DFT results

Q: What does TASK give for V_C near the polar-face nitrided SiO₂–4H-SiC interface (5.8 Å into the 4H-SiC from interface 2, the C face, (000-1), of 4H-SiC against nitrided SiO2, at a site bonded to 4 Si) (remark: one site in one model; the same calculation in HSE06 missed its lab check)?
A: The E(+2/+1) − EV in terms of the 4H-SiC valence band edge is 1.30 eV, the E(+1/0) − EV in terms of the 4H-SiC valence band edge is 1.40 eV and the E(0/-2) − EV in terms of the 4H-SiC valence band edge is 2.45 eV.